DFT results

Q: What does r²SCAN give for a (001) film of LaIrGe (about 10 Å thick (on the ordered crystal's own axes), with Y for the outermost La)?
A: The electron work function is 3.90 eV.

Q: What does PBEsol give for Pt1 V4 (#166)?
A: The ΔH_f is -0.29 eV/atom.

Task: estimate the HSE03 result for Ag2 Au2 Bi1 Sn1 (#107).
Answer: density of electronic states g(E) within roughly 0.4 eV on either side of the Fermi level 0.301 states/eV per atom

Task: estimate the LDA result for a free-standing 2D crystal of I6 In1 Lu1 (#5) (1 layer) (remark: doubtful: it includes the strain energy of another functional's geometry).
Answer: ΔH_f -1.23 eV/atom

Task: estimate the r²SCAN result for Al2 C2 Hf1 Zr3 (#156).
Answer: cell parameter a 3.305 Å and lattice parameter c 14.53 Å

Q: What does SevenNet-0 (machine-learned potential) give for F6 In1 Zn1 (#148) (remark: without LO-TO splitting)?
A: The maximum zone-center phonon frequency (no LO-TO splitting) is 515 1/cm.

Q: What does r²SCAN give for Ag2 As1 Sb1 Sr1 (#129)?
A: The cell volume per atom is 24.3 Å³ per atom.

Q: What does r²SCAN give for a neutral vacant vanadium site (Va_V) in Al8 Sc1 V4 (#139) (26-atom cell)?
A: The avg. 1NN radial relaxation around the defect (+ outward, − inward) is -0.009 Å and the largest displacement magnitude among host-lattice atoms is 0.097 Å.

Task: estimate the PBEsol result for a neutral native fluorine interstitial (F_i) in F6 Rb2 Tc1 (#164) (27-atom cell, from the pure elements).
Answer: E_form -2.08 eV

Task: estimate the r²SCAN result for the (110) surface of Nb3CN2 (P21) (8.8 Å film).
Answer: electron work function 3.72 eV

Q: What does HSE06 give for the (001) face of InTaO4 (indium tantalate) (#12) (13.2 Å film)?
A: The theoretical E_g is 3.97 eV.

Q: What does rVV10 give for a free-standing 2D crystal of Ge1 Ta1 Te4 (#36) (1 layer) (remark: doubtful)?
A: The density of electronic states g(E) within roughly 0.2 eV on either side of the Fermi level is 0.481 states/eV per atom.

Q: What does r²SCAN give for silver on the zinc site (Ag_Zn) in ilmenite-type zinc metatitanate (#148) (1 in 8)?
A: The net spin magnetisation per cell is 1 Bohr magnetons and the maximum local spin moment is 0.447 Bohr magnetons.

Q: What does LDA give for a (10-10)-oriented film of Au1 Bi1 (about 12 Å thick, with Sn for the outermost Bi)?
A: The density of electronic states g(E) within roughly 0.2 eV on either side of the Fermi level is 0.362 states/eV per atom.

Task: estimate the PBEsol result for IrRhSn (Pnma).
Answer: compression modulus 227 GPa

Task: estimate the PBEsol result for the (100) face of Se5 Si1 Y5 (#12) (6.1 Å film).
Answer: density of electronic states g(E) within roughly 0.2 eV on either side of the Fermi level 0.316 states/eV per atom

Q: What does vdW-DF2 give for a neutral native oxygen interstitial (O_i) in Ga1 Ir1 O6 Sr2 (#12) (30-atom cell)?
A: The density of electronic states g(E) within roughly 0.4 eV on either side of the Fermi level is 0.490 states/eV per atom, the DOS spin polarization near E_F is -15.94 %, the net spin magnetisation per cell is 3.742 Bohr magnetons and the maximum local spin moment is 0.699 Bohr magnetons.

Task: estimate the r²SCAN result for C2 Ge1 Mn6 Si1 (#121) (remark: doubtful).
Answer: ΔH_mix relative to Mn3GeC (I4/mcm) and Mn3SiC (I4/mcm) 0.536 meV/atom

Task: estimate the MACE-MPA-0 (machine-learned potential) result for a neutral vacant niobium site (Va_Nb) in Mo1 Nb6 Sn1 (#200) (32-atom cell, from the pure elements).
Answer: E_form 2.78 eV

Q: What does PBEsol give for a neutral vacant oxygen site (Va_O) (5-fold site) in Ca6 Nb1 O8 (#225) (30-atom cell)?
A: The density of electronic states g(E) within roughly 0.4 eV on either side of the Fermi level is 0.372 states/eV per atom.

Task: estimate the r²SCAN result for Al8 Ir3 Pt2 Rh3 (#42).
Answer: ΔH_f -1.06 eV/atom

Task: estimate the HSE06 result for palladium on the iridium site (Pd_Ir) in Ir2 Ru1 Si2 (#164) (1 in 12).
Answer: ΔE_sub -0.14 eV

Task: estimate the r2SCAN+SOC result for magnesium on the indium site (Mg_In) in L12 Pt3In (1 in 8).
Answer: density of electronic states g(E) within roughly 0.4 eV on either side of the Fermi level 0.683 states/eV per atom

Task: estimate the rMGGAC result for B2 K2 O6 Zr1 (#166).
Answer: theoretical widest band gap in the vicinity of the Fermi level 4.313 eV and theoretical E_LUMO − E_HOMO 4.313 eV

Task: estimate the PBEsol result for neutral vanadium on the manganese site in In1 Mn1 V6 (#200) (32-atom cell, from the pure elements).
Answer: E_form 0.42 eV

Task: estimate the r²SCAN result for germanium on the gallium site (Ge_Ga) in Ga1 Ni1 Pd1 (#129) (1 in 8).
Answer: density of electronic states g(E) within roughly 0.4 eV on either side of the Fermi level 0.555 states/eV per atom

Task: estimate the HSE06 result for indium on the manganese site (In_Mn) in θ-manganese mononitride (#139) (1 in 16).
Answer: ΔE_sub 2.00 eV

Q: What does AM05 give for Ca6 O2 Si1 Sn1 (#225)?
A: The ΔH_f is -1.63 eV/atom.

Task: estimate the PBEsol result for GdScO3 (gadolinium scandate) (#11).
Answer: compression modulus 81 GPa

Task: estimate the r²SCAN result for MnPtRhPd6 (Cm) (remark: not the ground state).
Answer: cell volume per atom 14.8 Å³ per atom

Task: estimate the r²SCAN result for the (110) surface of SnGe3 (Imm2) (11.9 Å film, hydrogen-capped).
Answer: distance between the slab's top and bottom atomic planes, not counting H 11.49 Å and minimum pair distance r_min (H atoms omitted) 2.467 Å

Task: estimate the HISS result for the (110) face of Ag4 Sc5 Zn1 (#123) (9.5 Å film).
Answer: density of electronic states g(E) within roughly 0.2 eV on either side of the Fermi level 0.692 states/eV per atom